gas-phase reaction VBr3 → VBr2 + Br
functional: PBE0-D3(BJ)
V-Br distance to the leaving ligand in the reactant: 2.301 Å
total Wiberg-Mayer bond order to the leaving ligand: 0.97
relaxed force constant of the bond that breaks: 204 N/m
Bader charge on the leaving ligand in the reactant: -0.52 e
electronic dissociation energy to unrelaxed fragments: 313 kJ/mol